| formula | case | theory | remark | interatomic distance between bonded Cl and P atoms [Å] | Cl(adsorbate)-Hf(surface) bond distance [Å] | z − z(top heavy atom of the adsorbate-free surface) [Å] |
|---|---|---|---|---|---|---|
| bare monoclinic HfO2(-111) | Cl atom (in Cl2P; bonded to P, and to Hf of the surface; one of 2 alike) of reacted PCl3 (split into Cl2P (on Hf and O) and Cl (on Hf)), coverage 0.76 per nm² | r2SCAN+rVV10 | other products may be lower | 2.18 | 2.85 | 1.6 |